Computed values

| Crystal | Symmetry | System | Functional | Remark | Result |
|---|---|---|---|---|---|
| Hg<sub>2</sub>Te<sub>2</sub>Se<sub>3</sub>S | Cm, No. 8 | - | HSE06+D3 | doubtful: the cell and its end members may not have kept one structure | mixing energy relative to HgTeSe<sub>2</sub> and HgTeS<sub>2</sub> in the C2/m structure 3.811 meV/atom |
| Ni<sub>5</sub>Co | P4/mmm, No. 123 | +1.6% uniaxial strain along [110] | mBEEF | - | average DOS within approximately ±0.2 eV of the Fermi level 1.008 states/eV per atom; spin polarisation near the Fermi level -73.96 %; largest on-site spin moment 1.955 μB |